r2SCAN on r2SCAN+rVV10 geometries predicts that a surface Hf atom (bonded to 6 O, and to C of the adsorbate; 1.2 Å below the adsorbate-free surface's top heavy atom) beside intact adsorbed HfCp(NMe2)3 on OH-terminated m-HfO₂(001) (7.6 bridging OH nm⁻²) (surface concentration Γ = 0.95 nm⁻²) (remark: partly dissociated, with a bond stretched by over 18%; at best metastable, as a reacted form is lower) has a ground-state Bader charge of Hf of 2.60 e and a net Bader charge of the core-ionized hafnium atom, core-hole charge included of 2.71 e.